{"compound": "HfPd7", "space_group": "Fm-3m", "system": "(110) surface", "method": "r²SCAN", "WF [eV]": 4.58}